DFT results

crystal	space group	case	method	remark	result
Sn2Te5	C2/m	-	r2SCAN	-	density 6.47 g/cm³; energy above competing phases 50 meV/atom; cohesive energy 2.66 eV/atom; states at Fermi level 0.19 per eV per atom
CdMgSe₂	P4̄m2	neutral Mg vacancy	r2SCAN	-	change of the net moment by a vacancy 0.00 μB
AgCdF6	P-1	-	r²SCAN+rVV10	-	elongation of the equilibrium shape 1.199; flatness of the equilibrium shape 1.06; share of the equilibrium shape on its main form of face 29 %; mean surface energy of the equilibrium shape 0.40 J/m²; formation energy of a 5 nm particle -1.491 eV per atom
O₄SnTi	Cmmm	(010) surface, atoms: as cut	r²SCAN+rVV10	-	semilocal ionisation energy 7.48 eV; semilocal electron affinity 5.25 eV
Ca3Sn2O7	Cmc21	-	HSE06	-	calculated least direct gap 4.52 eV; density 5.00 g/cm³; energy above competing phases 22 meV/atom
AlBi₈Ni₈Pr₇	F4̄3m	-	r²SCAN, harmonic	-	lowest optical phonon at Γ (negative if imaginary) by r2SCAN 42 cm⁻¹; highest phonon at Γ without the LO shift by r2SCAN 225 cm⁻¹; lowest phonon among the waves that double the cell (negative if imaginary) by r2SCAN 22 cm⁻¹; most imaginary phonon (negative, or 0 if there is none) by r2SCAN 0 cm⁻¹; top of the phonon spectrum by r2SCAN 231 cm⁻¹; mean phonon frequency by r2SCAN 117 cm⁻¹
AlCo₄Mn₃	I4/mmm	(102) surface	r2SCAN	-	work function 4.01 eV
zinc titanium nitride	R3̄m	-	r2SCAN	-	net moment 0.00 μB/atom
strontium digallide	P6/mmm	(101̄1) surface	r2SCAN	on (10−11), N next to Sr, H to Ga	energy of NH3's fragments side by side in r2SCAN -0.53 eV
Cd₂O₄Pb	Pbam	-	r2SCAN	-	energy of formation -1.17 eV/atom
CrB-type GaSc	-	(111) surface	r²SCAN+rVV10	-	work function 4.13 eV
cubic perovskite strontium manganite	-	(211) surface	r2SCAN	may be polar	surface energy 2.08 J/m2
PbBiVO5	C2/m	-	r2SCAN	-	volume 15.2 Å³/atom
Ag₃CsTe₂	C2/m	-	r²SCAN+rVV10	-	net moment 0.00 μB/atom
In₄Mn₅Pd₁₀Sb	R3̄m	-	r2SCAN	-	volume 16.3 Å³/atom
Hf₃Si	P4₂/n	element: Hf	r²SCAN, initial state alone	-	mean initial-state estimate of the Hf 4f7/2 binding energy 13.78 eV; range of the initial-state estimates of Hf 4f7/2 over the sites 0.25 eV
AlFeO₆Te	P3̄1c	-	HSE06	-	calculated least direct gap 3.51 eV; density 5.56 g/cm³; energy above competing phases 71 meV/atom
GeO₈Ti₃	C222	-	r2SCAN	without LO-TO splitting	top optical phonon 826 cm-1
Ca2AgAl	Cmcm	-	LDA	-	shear modulus 17 GPa; Young's modulus 46 GPa
InNd₆Si₂	Immm	-	r2SCAN	-	shear modulus 27 GPa; Young's modulus 69 GPa
Ba₂Cu₂S₃	C2/m	-	r2SCAN	-	bulk modulus 48 GPa
Gd₁₁In₉Ni₄	Cmmm	-	r2SCAN	-	bulk modulus 67 GPa
Al₂GaPd₅	Cmmm	-	r2SCAN	-	net moment 0.00 μB/atom
AlFe₅Si₄	P4/mmm	-	r2SCAN	-	adsorption energy of H by r2SCAN -0.73 eV; adsorption energy of S by r2SCAN -2.23 eV; adsorption energy of H less that of S by r2SCAN 1.50 eV